[v2-sregTM] Ca2MgAu3Al4 (P-4m2), neutral Mg-on-Al antisite (site 2 of 3), 30-atom cell: density of states within about 0.4 eV of the Fermi energy = 0.492 states/eV per atom
[MS-PBEl] triclinic GaAl4N3As2 (#1): E_f = -0.65 eV atom⁻¹
[r²SCAN] Hf3Si, film with its surfaces parallel to the (100) planes, thickness ≈ 11 Å: density of states within about 0.2 eV of the Fermi energy = 0.787 states/eV per atom
[r²SCAN] rhombohedral Tl2ScKI6 (#146), neutral Cu in an interstitial position, cell size N_atoms = 30: largest displacement magnitude among host-lattice atoms = 2.158 Å
[r2SCAN+rVV10] rhombohedral Sc6Mg3O (#166), neutral Sc-on-Mg antisite, cell size N_atoms = 40: density of states within about 0.4 eV of the Fermi energy = 1.238 states/eV per atom
[PBEsol] orthorhombic Fe2BiScO6 (#38), neutral Sc-on-Fe antisite, 30-atom host supercell, chemical potentials taken from the elemental phases (remark: not the ground state): ΔE_f = -5.75 eV
[rVV10] trigonal HfP2O6F2 (#164): B_0 = 39 GPa
[PBEsol] tetragonal HgCd2SnS4 (#82): mean atomic volume = 26.7 Å³ per atom